According to LDA, hexagonal SeZn (remark: doubtful: it includes the strain energy of another functional's geometry) has a formation energy of -0.55 eV/atom. In the lab, SeZn (α, F-43m) shows a formation enthalpy of -164.5 kJ/mol (298.15 K, vapour pressure).